First-principles data

Q: What does SCAN give for monoclinic ordered AlP0.8As0.2 [Cm, monoclinic] (remark: doubtful: it includes the strain energy of another functional's geometry)?
A: The ΔEf is -0.73 eV per atom.

Task: estimate the PBEsol result for rhombohedral hafnium tantalum vanadium carbide (Hf2Ta3V2C7) [R3m, rhombohedral].
Answer: DOS near EF (about ±0.4 eV) 0.345 states/eV per atom